Compound & Symmetry & Case & Theory & Remark & Result & experimental value \\
\hline
tetragonal Ag1 Cu1 Hf2 & P4mm, tetragonal & - & DFT (PBEsol) & - & elastic Debye temperature 278.7 K & - \\
rhombohedral In3 Se4 & R$\bar{3}$m, rhombohedral & free-standing 2D crystal, 1-layer & r2SCAN-L & doubtful & work function 5.0 eV & - \\
alpha2-trititanium aluminide & - & - & DFT (r2SCAN) & - & lattice constant a 5.746 Å; lattice constant c 4.631 Å; density 4.278 g/cm³; mean distance to the nearest neighbour 2.809 Å; shortest distance between two atoms 2.804 Å & a = 5.77, c = 4.62 Å (DO19), density 4.2 g/cm³ \\
WTiO4 & P21 & (001) surface, 10.1 Å film & hybrid DFT (HSE06) & doubtful: it includes the strain energy of another functional's geometry & surface energy 1.2 J/m2 & - \\
rhombohedral zinc germanate & - & - & r2SCAN+D3(BJ) & - & highest zone-centre vibration of the computed cell 804.5 cm⁻¹ & - \\
tetragonal Al2 Ni1 Ta1 (110) & P4/mmm, tetragonal & 6.0 Å thick layer & DFT (LDA) & - & work function 4.7 eV & - \\
monoclinic Se7 Ta2 Te1 W2 & Pm, monoclinic & Nb substitutional on Ta (Nb$_\text{Ta}$) (next to 5 Se and 1 Te), 1/4 substitution & DFT (LDA) & doubtful: it includes the strain energy of another functional's geometry & substitution energy -0.2 eV & - \\
trigonal Al2 As3 In2 P1 (11$\bar{2}$0) & P3m1, trigonal & 6.2 Å thick layer & DFT (PBEsol) & - & electron affinity 4.4 eV & - \\
triclinic Ba2 La1 O6 Ru1 & P$\bar{1}$, triclinic & Lu substitutional on Ba (Lu$_\text{Ba}$), 1/6 substitution & AM05 & not the ground state & net spin moment of the cell 8 μB & - \\
MnFe2Pt2Ni & P4/mmm & (110) surface, 7.6 Å film & DFT (PBEsol) & not the ground state & magnetic moment 1.9 μB/atom & - \\
tetragonal Ni1 Rh8 (110) & I4/mmm, tetragonal & 5.6 Å thick layer & DFT (r2SCAN) & - & mean distance to the nearest neighbour 2.584 Å; distance between the film's outermost nuclei 3.600 Å; shortest distance between two atoms 2.581 Å & - \\
Hf3Cu4Si4 & C2/m & As substituting for Si (3-fold site), 1 in 12 & r2SCAN+D3(BJ)+SOC & - & density of states within about 0.4 eV of the Fermi level 0.374 states/eV per atom & - \\